Calculated properties

With r2SCAN+rVV10, we obtain for the etch step (*O)2Si(OH)2 + HF(g) + HF(g) → (*O)SiF(OH)2 + *OH + HF(g) (HF breaking the Si-O back bond, with a second HF as the proton's relay) on OH-covered amorphous SiO2 (4.1 nm⁻²) (at a site where one Si atom starts bonded to O at 1.60, O at 1.63, O at 1.64, O at 1.64 Å, 1.45 nm² cell) (remark: this method missed its lab check on barriers; a higher saddle may lie on the way; one patch of a glass that a learned potential made; one site of one small amorphous model; the surface is metastable, as it has a lower form) an activation barrier (from the adsorbed state) of 1.37 eV, a transition-state energy (relative to the separated reactants) of -0.10 eV and a reverse barrier (from the adsorbed products) of 0.68 eV.

Calculations on the reaction Ga(CH3)2* → GaCH3* + CH3* (decomposition of an adsorbed fragment; the group's CH3 moves to a surface Si atom that is three or more bonds from its site, and its Ga atom bonds to a surface Si atom that is two bonds from its site) at the two atoms of one dimer (Si-Ga(CH3)2 and Si-CH3) on otherwise clean Si(001)-2×1 (2.36 nm² cell) with rev-vdW-DF2//r2SCAN+rVV10 (remark: r2SCAN+rVV10 missed its lab check on barriers; a state with two lone dangling bonds may have a lower, spin-polarized form; the reference surface relaxed to a lower form) yield an activation barrier of 0.19 eV and a reverse barrier of 1.06 eV.

Calculations on the reaction CH3* + H* → CH4(g) (recombinative desorption) at two top atoms that face each other across a trough (Ge-CH3 and Ge-H) on Ge(110) with H termination away from the reaction site (1.36 nm² cell) with r2SCAN+rVV10 (remark: this method missed its lab check on barriers; a state with two lone dangling bonds may have a lower, spin-polarized form) yield an activation barrier (from the start of the path) of 2.13 eV and a reverse barrier (from the adsorbed products) of 0.95 eV.